Simulation summary

bare α-Al$_2$O$_3$ (0001) substrate, surface Al atom (bonded to 3 O, and to Cl of the adsorbate; 0.4 Å above the adsorbate-free surface's top heavy atom; one of 2 alike) beside the adsorbed product of the step HfCl3* → HfCl2* + Cl* (earlier: HfCl4 dissociates at its bond to Cl), coverage 0.73 per nm² / PBEsol ΔSCF on r2SCAN+rVV10 geometries (remark: its lab check passed, but had no case like this; its calibration, in a metal, may not carry over; the product may have lower forms) / E$_B$(Al 2p3/2) (adsorbate-free surface E$_{vac}$ = 0, calibrated to one experimental line): 78.96 eV
bare NiAl(110), surface Al atom (bonded to 6 Ni and 4 Al, and to O of the adsorbate; 0.1 Å above the adsorbate-free surface's top heavy atom; one of 2 alike) beside intact adsorbed W(CO)6, coverage 1.08 per nm² / r2SCAN ΔSCF on r2SCAN+rVV10 geometries (remark: its lab check passed, but had no case like this; its calibration, in a metal, may not carry over; at best metastable, as a reacted form is lower) / Al 2p3/2 XPS peak position on a Fermi-referenced binding-energy scale calibrated with one measured line: 73.00 eV
clean (110) surface of RuAl, surface Al atom (bonded to 6 Ru and 4 Al, and to Al of the adsorbate; 0.1 Å below the adsorbate-free surface's top heavy atom) beside intact adsorbed AlMe2Cl, coverage 1.00 per nm² / RPBE ΔSCF on r2SCAN+rVV10 geometries (remark: its lab check passed, but had no case like this; its calibration, in a metal, may not carry over; at best metastable, as a reacted form is lower) / Al 2p3/2 XPS peak position on a Fermi-referenced binding-energy scale calibrated with one measured line: 71.83 eV
β-Si3N4(0001) with 6.0 NH2 and 6.0 NH per nm², Al atom (bonded to 3 C, and to N of the surface) of intact adsorbed AlMe3, coverage 0.67 per nm² / HSE06 ΔSCF on r2SCAN+rVV10 geometries (remark: its lab check passed, but had no case like this; its calibration, in a metal, may not carry over) / E$_B$(Al 2p3/2) (adsorbate-free surface E$_{vac}$ = 0, calibrated to one experimental line): 75.93 eV